c-BN, point defect B<sub>i</sub>, charge +3, Td symmetry by HSE06 at r²SCAN's lattice → average distance between the defect B atom and 4 neighboring N atoms 1.518 Å